DFT results

## Os₂MgZn₄Ga in #166
PBE results
volume per atom: 14.6 Å³/atom

## TaSiC₂ in #156, ordered P3m1 structure with 12% unlike-atom pairs
TPSS results
remark: doubtful: it includes the strain energy of another functional's geometry
ΔEf: -0.09 eV atom⁻¹

## ordered PbS₀.₆Se₀.₄ in #166, +4.5% equibiaxial strain in (0001)
PBEsol results
unit-cell parameter a: 4.416 Å
cell length c: 49.04 Å
ρ_calc: 7.759 g/cm³
average nearest-neighbour interatomic distance: 3.021 Å
smallest first-neighbour distance of selenium: 3.072 Å
maximum distance from Se to its first-shell neighbors: 3.075 Å

## cubic NbN
rSCAN results
remark: doubtful: it includes the strain energy of another functional's geometry
ΔEf: -1.15 eV atom⁻¹
measured: NbN (phase not stated): formation enthalpy = -1.28 eV/atom (298 K)